DFT results

Task: estimate the HSE06 result for Au on Zn's site in ZnInGaO4 in R3m.
Answer: emission linewidth at 300 K for hole capture by the 0 charge state 0.67 eV

Task: estimate the r2SCAN+rVV10 result for a vacuum-separated HfO2 (001) slab containing 6 cation layers and constructed from the monoclinic structure (space group P21/c) (2×1 cell, bare, doped with 2 N for O and 1 O vacancy per 53 Å² cell, dopants in the middle layers) (remark: not checked against measurements; the k-mesh can miss a band edge).
Answer: surface ionization potential on the side where the vacuum level lies higher 7.22 eV, IE (lower-E_vac face) 7.07 eV, depth of the conduction band minimum below the higher of the two surface vacuum levels 3.78 eV, electron affinity relative to the lower of the film's two vacuum levels 3.63 eV and theoretical band gap (counting any surface states) 3.44 eV

Task: estimate the RPBE on rescaled rev-vdW-DF2 geometries result for a single C-for-Si substitution in the terminating Si plane of TaSi2(10-12) (remark: the same calculation in rev-vdW-DF2 missed its lab check on pure metals).
Answer: substitutional defect formation energy (μ_C from gaseous CH4 minus 2 H2, μ_Si from bulk solid Si) 3.53 eV and E_segr from a like site at 4.2 Å depth to this site (negative if exothermic) -1.04 eV

Q: What does HSE06 on r2SCAN geometries give for an In atom (bonded to 5 O and 1 H; to 5 O without the defect; 2.00 Å from the defect) at interstitial H (charge -1; as H on metal; nearest metals In at 1.9 Å, In at 2.0 Å, Zn at 2.5 Å, Ga at 2.7 Å and Zn at 3.1 Å) in a-InGaZnO (In:Ga:Zn = 2:2:1) (remark: such values missed their lab check, which had only other elements; a learned potential made the glass; usually not the lowest form at this charge; includes a lasting rearrangement of the glass)?
A: The ¹¹⁵In quadrupole coupling C_Q (eQV_zz/h) is -210 MHz.

Q: What does RPBE//rev-vdW-DF2 give for CO(ads) on the mixed Ni–Si termination of NiSi(010) (unit cell edges b < a < c) (remark: the same calculation in rev-vdW-DF2 missed its lab check)?
A: The adsorption energy, with more negative values meaning stronger binding is -0.86 eV and the formation energy w.r.t. CH4(g) + H2O(g) + H2(g) is 1.85 eV.

Q: What does LDA + Landauer transport give for Mn substituting for Cu at the (211) twin boundary in θ-CuAl2 (with 2.71 solute atoms per square nanometre) (remark: the same calculation in r2SCAN missed its lab check on pure metals' clean boundaries; may include another fault beside the boundary; what a magnetic solute adds depends strongly on the functional; the functionals differ on the solute's moment; may not be converged)?
A: The additional specific resistance due to the solute is 0.248 fΩ m², the specific resistance is 1.10 fΩ m², the R̄ is 52.4 % and the G/A (Landauer) is 0.4770 ×10¹⁵ S/m².

Q: What does PBEsol give for pseudomorphic Co/Ag(100) (remark: the same calculation in r2SCAN+rVV10 missed its lab check on wetting)?
A: The differential formation energy per atom of monolayer 1, unstrained bulk metal reference (wetting if negative) is 1.72 eV, the layer 2 addition energy per atom, relative to the equilibrium bulk metal is -0.34 eV, the layer 3 addition energy per atom, relative to the equilibrium bulk metal is 0.30 eV, the areal energy cost of depositing the first monolayer from the bulk metal (negative if favorable) is 3.36 J/m2, the cohesive energy per atom of the first monolayer on the substrate, including film–substrate bonding, vs. free atoms (positive = bound) is 4.10 eV and the ΔE_bury per atom (first ML beneath one substrate layer) is -0.62 eV.

Q: What does r2SCAN-D4//ωB97X-D3(BJ) give for the gas-phase dissociative ionization e⁻ + RuF(OH) → Ru(OH) + F⁺ + 2 e⁻ (remark: not checked against measurements)?
A: The thermochemical threshold at 0 K is 22.83 eV.

Q: What does rev-vdW-DF2//r2SCAN+rVV10 give for the reaction [C2H5O]* + Ru(EtCp)(dmpd) → dmpd* + [C2H5O]Ru(EtCp) (Ru(EtCp)(dmpd) = (2,4-dimethylpentadienyl)(ethylcyclopentadienyl)ruthenium) at a full inhibitor layer of ethanol (bound by EtOH → C2H5O* + ½ H2; 6.7 per nm²), less one molecule per cell, on bare TiN(100) (1.78 nm² cell) (remark: not checked against measurements; from a constrained structure, not a true saddle)?
A: The apparent barrier (transition state vs. separated reactants) is 5.36 eV and the E_TS − E_IS, with the adsorbed state as initial state (IS) is 5.96 eV.

Q: What does CCSD(T) with measured sublimation enthalpies and rev-vdW-DF2's formation energy of the solid give for the reaction 13/3 [Al(CH3)2Cl]2(g) + TiI4(g) → Al3Ti(s) + 13/3 Al(CH3)Cl2(g) + 4/3 AlI3(g) + 13 CH3(g)?
A: The ΔH(298 K) of reaction is 27.07 eV.

Task: estimate the r2SCAN result for Ag substituting for Ru at the Σ3 (112)[1-10] symmetric tilt grain boundary in CsCl-type RuAl (one solute atom per 0.87 nm²) (remark: not checked against measurements; the host has moments that may be an artifact).
Answer: ΔW_sep per solute atom (Rice-Wang), solute at the most stable site of either fracture surface, negative for embrittlement -1.38 eV, change in ideal work of separation per area, solute in its most stable free-surface site on either side -0.25 J/m2 and E(solute at its most stable site on either fracture surface) − E(solute substituted in bulk RuAl) -1.39 eV

Task: estimate the r2SCAN+SOC + Boltzmann transport with a constant mean free path result for beta-NbPd3 (relaxed using the r2SCAN functional, c the shortest axis and b the longest) (remark: the same calculation in r2SCAN missed its lab check; a component's sign depends on the scattering that is assumed; so anisotropic that a polycrystal's value can lie far from the mean).
Answer: weak-field ordinary Hall coefficient at 295 K with the magnetic field along the a axis 2.90 ×10⁻¹⁰ m³/C, ordinary low-field Hall coefficient R_H for B ∥ b at 295 K (negative for electrons) -2.33 ×10⁻¹⁰ m³/C, initial slope dρ_H/dB of the ordinary Hall resistivity at 295 K for B ∥ c (negative if electron-like) 4.49 ×10⁻¹⁰ m³/C and directionally averaged low-field Hall coefficient R_0 at T = 295 K 1.68 ×10⁻¹⁰ m³/C